Calculated properties

Crystal  Case  Method  Mean bond length from Sb to the ligand's carboxyl O [Å]  Mean bond length from Sb to hydroxide [Å]  Number of hydrogen bonds donated to the outer waters  Number of hydrogen bonds accepted from the outer waters
aqueous [Sb(C2O4)(OH)4]⁻  octahedral, singlet, ligand bound by 2 carboxyl O; ligand, in any protonation state: oxalate  B3LYP-D4/C-PCM with 12 explicit outer waters  2.121  1.984  4  9